Simulation summary

a collision-limit estimate on CCSD(T)//PBE0-D3(BJ) with Lindemann falloff predicts that the gas-phase reaction CH3CHNC(CH3)NC(CH2)CH3 → CH3C(CH2)NCCH3 + CH3CHN (remark: not checked against measurements) has an upper-limit log10 k (k in s⁻¹) at 300 °C with 100 Pa of N₂ as bath gas of -9.4. HSE06-D3(BJ)//r2SCAN+rVV10 gives the reaction O-H* + HfCl4 → O-HfCl3* + HCl (first ligand exchange) on hydroxylated α-Al2O3(0001), with 5.1 terminal OH and 5.1 bridging OH per nm² (1.37 nm² cell) (remark: r2SCAN+rVV10 missed its lab check on barriers; a higher saddle may lie on the way) an E_TS relative to the separated reactants of -0.59 eV and a reverse activation barrier E_a,r with respect to the adsorbed products of 0.23 eV.